First-principles data

With HSE06, we obtain for Sn5Si10C (P3m1) (remark: doubtful: it includes the strain energy of another functional's geometry) a formation energy of 0.3 eV per atom.
With PET-OMat-S (machine-learned potential), we obtain for Sn₃AgNi₃ (Cm, #8) a formation energy of -0.1 eV per atom.